DFT results

According to TASK on r2SCAN geometries, 3C-SiC (F-43m) containing 1.5×10²¹ cm⁻³ of substitutional Cd_C (3.12% of the C sublattice) (regularly spaced neutral dopants, constrained to the pristine r2SCAN cell, no SO coupling) (remark: not checked against measurements; its carriers are neither clearly free nor bound) has a mean energy of the minority-spin Cd p level in the conduction band (above the valence band edge) of 2.85 eV, a bottom of the minority-spin Cd p level in the conduction band (above the valence band edge) of 2.69 eV, a top of the minority-spin Cd p level in the conduction band (above the valence band edge) of 3.12 eV, a filling of the minority-spin Cd p level in the conduction band of 0.0 % and a share on Cd of the minority-spin Cd p level in the conduction band of 29 %.